| Crystal | Symmetry | Method | Result | expt. |
|---|---|---|---|---|
| MgIn2Se4 | Imma | HSE | theoretical smallest direct band-gap energy E_g,dir 0.98 eV | - |
| beta-Ti3Au | Pm-3n | r²SCAN | mass density 8.61 g/cc; energy relative to competing phases -109 meV/atom; cohesion energy 4.75 eV per atom; electronic density of states at the Fermi level N(E_F) 0.86 per eV per atom | - |
| Re4Se3S5 | P1 | r2SCAN+rVV10 | atomic volume 19.4 Å³/atom | - |
| Ni2HfTe2 | P-3m1 | r2SCAN+rVV10 | formation energy per atom -0.50 eV per atom | - |
| LaPaO4 | R-3m | r2SCAN+rVV10 | ω_max(Γ) without LO-TO splitting 606 cm^-1; position of the strongest Raman peak between 120 and 400 cm⁻¹ 374 cm^-1; scattering efficiency S of the strongest band at Raman shifts from 120 to 400 cm⁻¹ 111.5 10⁻⁹ per cm and steradian; total Raman scattering efficiency in the 120–400 cm⁻¹ range (excluding LO modes) 111.5 10⁻⁹ per cm and steradian; fraction of the full spectrum's integrated Raman intensity due to the strongest line from 120 to 400 cm⁻¹ 12 % | - |
| Y3Cl7 | P3m1 | r2SCAN+D4 | energy per unit area required to peel a layer from the bulk 7.4 meV Å⁻² | - |
| KIO3 | Cm | r2SCAN+rVV10 | formation energy per atom -1.05 eV per atom | KIO3 (P1): formation enthalpy = -508 kJ/mol (298 K) |
| HoPd4Ge3 | P4/mmm | a learned potential, quasi-harmonic to first order, on a structure that the potential relaxed and DFT didn't | average linear thermal expansion coefficient at 300 K (machine-learning potential) 12.5 10⁻⁶/K; Grüneisen parameter γ at 300 K (MLIP) 2.19; constant-volume temperature derivative of pressure at 300 K from a machine-learned force field 5.07 MPa/K; α_a(300 K) from a machine-learned interatomic potential 21.9 10⁻⁶/K; linear thermal expansion coefficient along the b axis at 300 K from a machine-learned potential 21.9 10⁻⁶/K; MLIP-predicted c-axis CTE at 300 K -6.1 10⁻⁶/K | - |